{"formula": "NaZrS2", "sg": "R-3m", "case": "(11-20) surface, 5.4 Å film", "xc": "optB88-vdW", "electronic density of states near the Fermi level (within about 0.2 eV) [states/eV per atom]": 0.248}